Computed values

[HSE06 ΔSCF on r2SCAN geometries] monoclinic zirconia [P2₁/c], Hᵢ–Oᵢ complex, charge +1, on the O site with 3 Zr at 2.05 to 2.16 Å, atom: Zr with 8 O at 2.08 to 2.29 Å, 2.2 Å from the defect (remark: such values missed their lab check, which had only other elements): Zr 3d core-electron binding energy shift (ΔCEBE) relative to the pristine lattice = 0.41 eV
[HSE06 ΔSCF on r2SCAN geometries] HfZrO₄ (HZO) [Pc], Oᵢ, polar orthorhombic phase, Hf and Zr in alternate (001) planes, charge -2, atom: Zr with 8 O at 2.04 to 2.62 Å, 2.1 Å from the defect (remark: such values missed their lab check, which had only other elements): Zr 3d core-electron binding energy shift (ΔCEBE) relative to the pristine lattice = -0.33 eV